Simulation summary

compound; space group; theory; formation energy [eV per atom]
C5H10BrN3O; P-1; r2SCAN+rVV10; -0.34
C11H15N3O5; P-1; r2SCAN+rVV10; -0.38